First-principles data

rev-vdW-DF2 predicts that the band of the bend of CH bonded to two C and Hf (mixed with the C-C stretch of CH bonded to two C and Hf; the 3rd highest in wavenumber of 5 such; 2 modes per cell) at the reacting site before the step O-H* + O-Hf(C5H5)(NMe2)2* → (O)2Hf(C5H5)(NMe2)* + HNMe2 (earlier: HfCp(NMe2)3 binds at O-H and loses NMe2 as HNMe2) on amorphous SiO2 with 4.1 OH/nm² (cell area 1.5 nm²) (remark: such values missed their lab check in r2SCAN+rVV10; one small patch, and a learned potential made the glass) has a harmonic wavenumber (intensity-weighted mean) of 1008 cm-1.
PBEsol gives the band of the bend of OH bonded to two Ga (the highest in wavenumber of 6 such; 2 modes per cell) on hydroxylated β-Ga2O3(010), with 5.8 terminal OH and 5.8 bridging OH per nm² (1.4 nm² cell) (remark: such values missed their lab check in r2SCAN+rVV10) a harmonic wavenumber (intensity-weighted mean) of 1298 cm-1.
r2SCAN+rVV10 predicts that the band of the Si-H stretch of SiH bonded to three Si (one mode per cell) at the reacting site before the step Si-H* + Hf(NEtMe)4 → Si-NEtMe* + HfH(NEtMe)3 on Si(100)-(2×1), with one H on each dimer atom (1.2 nm² cell) has a harmonic wavenumber of 2156 cm-1, an anharmonic wavenumber (Morse estimate) of 2075 cm-1 and a harmonic wavenumber with D in place of H of 1551 cm-1.
r2SCAN+rVV10 predicts that a gain peak (mostly the wag of NH2 bonded to Al and N) in the infrared difference spectrum (after less before, reacting groups only, field normal to the surface, 20 cm-1 line width) of the step N2H4(g) → N2H3* + H* (at two bonded surface atoms (bare Al and bare N)) on clean AlN(10-10) (cell area 1.2 nm²) (remark: the product may have lower forms) has a harmonic wavenumber of 1196 cm-1.
rev-vdW-DF2 predicts that the band of the O-C stretch of CH3 bonded to O (mixed with the rock of CH3 bonded to O; the higher in wavenumber of 2 such; one mode per cell) at the reacting site after the step O-H* + Hf(OMe)4 → O-Hf(OMe)3* + MeOH on hydroxylated monoclinic HfO2(-111), with 2.3 terminal OH and 2.3 bridging OH per nm² (1.3 nm² cell) (remark: such values missed their lab check in r2SCAN+rVV10; the product may have lower forms) has a harmonic wavenumber of 1171 cm-1.
r2SCAN+rVV10 predicts that the band of the N-H stretch of weakly hydrogen-bonded NH bonded to Hf and Si (one mode per cell) at the reacting site after the step N-H* + Hf(NEtMe)4 → N-Hf(NEtMe)3* + HNEtMe on β-Si3N4(0001) with surface densities of 6.0 nm⁻² for NH2 and 6.0 nm⁻² for NH (cell area 1.5 nm²) (remark: such values missed their lab check in r2SCAN+rVV10; the product may have lower forms) has a harmonic wavenumber of 3514 cm-1 and a harmonic wavenumber with D in place of H of 2567 cm-1.
PBEsol predicts that the band of the skeletal bend at B bonded to two F and Ru (the higher in wavenumber of 2 such; one mode per cell) at the reacting site before the step F* + BF2* → BF3 (earlier: BF3 dissociates at its bond to F) on bare Ru(0001) (1.0 nm² cell) (remark: such values missed their lab check in r2SCAN+rVV10) has a harmonic wavenumber of 550 cm-1.
ωB97X-D3(BJ) predicts that gaseous SbBr3⁻ (doublet, anion of: antimony tribromide) has a harmonic wavenumber (mode 1 of 6 in ascending order) of 27 cm-1, a harmonic wavenumber (mode 2 of 6 in ascending order) of 56 cm-1, a harmonic wavenumber (mode 3 of 6 in ascending order) of 83 cm-1, a harmonic wavenumber (mode 4 of 6 in ascending order) of 154 cm-1, a harmonic wavenumber (mode 5 of 6 in ascending order) of 165 cm-1 and a harmonic wavenumber (mode 6 of 6 in ascending order) of 253 cm-1.